Simulation summary

TaZrCN (R3m); PBEsol; density of states within about 0.2 eV of the Fermi level: 0.297 states/eV per atom; mean Fermi velocity: 7.583 10⁵ m/s
CuSn3O4 (P4mm), at 1.5 GPa; r²SCAN+rVV10; density of states within about 0.2 eV of the Fermi level: 0.197 states/eV per atom